According to DFT-HSE06, Ti4MoV3C4 [R3m, rhombohedral] has a density of states N(E) averaged over approximately EF ± 0.4 eV of 0.474 states/eV per atom.
At the PBEsol on HSE06 bands with spin–orbit coupling level, SnHfO3 [R3m, rhombohedral] shows a directionally averaged electron mobility at 300 K of 98.55 cm²/(V s), an electron mobility in the ab plane at 300 K of 97.34 cm²/(V s) and a μe along c at 300 K of 101.0 cm²/(V s).
At the DFT-PBEsol level, zinc-blende MgSe shows a directionally averaged lattice thermal conductivity κL at 300 K of 17.85 W/m·K and a mean phonon thermal conductivity κph at 300 K, excluding phonon-isotope scattering of 19.10 W/m·K.
According to TASK, Rb2MgSiSe4 [I-42m, tetragonal] has a conduction-band effective mass of 0.76 m0.
According to HISS, ordered Cu3In0.5Al0.5 [P-6m2, hexagonal] has a density of states N(E) averaged over approximately EF ± 0.2 eV of 0.265 states/eV per atom.
At the DFT-HSE06 level, MoZn2Al [P4/mmm, tetragonal] (remark: without LO-TO splitting) shows a highest Γ-point phonon frequency of 334 cm-1.
At the r2SCAN+D3(BJ) level, CuC2N3 [Cmcm, orthorhombic] (biaxial ε∥ = -2%, (001) plane) shows a lowest optical phonon frequency at Γ (imaginary shown as negative) of 13.96 cm-1.
According to DFT-HSE06, Ta [Im-3m] (+6.75% shear strain between [110] and [001]) has a density of states N(E) averaged over approximately EF ± 0.2 eV of 1.123 states/eV per atom and a mean Fermi velocity ⟨vF⟩ of 6.744 10⁵ m/s.
At the DFT-HSE06 level, Mg2CoSn [P63/mmc, hexagonal] shows a compression modulus of 82 GPa.
At the LAK level, ordered Ti3Al0.5In0.5N [Fm-3m, cubic] shows an average volume per atom of 14.7 A^3/atom.
At the DFT-PBEsol level, cubic ScF3 shows a direction-averaged optical dielectric constant of 2.254, a n∞ (orientational average) of 1.501 and a ne − no of 0.000. When it is measured, the refractive index is 1.401 (at 589 nm, only one index listed).
At the DFT-HSE06 level, MnRhCoSi [F-43m, cubic] shows an average volume per atom of 12.4 A^3/atom.
At the HSE12 level, AcSCl [F-43m, cubic] (biaxial ε∥ = +0.5%, (111) plane) shows a lowest optical phonon frequency at Γ (imaginary shown as negative) of 150.4 cm-1.
According to DFT-PBEsol, MgScInSi [Pmmm, orthorhombic] has a compression modulus of 72 GPa.
At the DFT-r2SCAN level, CdHfO3 [R-3, rhombohedral] shows a theoretical density of 8.567 g/cm3, a mean nearest-neighbor separation of 2.081 Å, a length of lattice vector a of 5.518 Å, a cell parameter along the c axis of 14.95 Å and an avg. NN distance at the Cd site (6 neighbors) of 2.346 Å.
According to DFT-PBEsol, Hf3ScP4 [P3m1, trigonal] has a calculated energy band gap of 0.00 eV.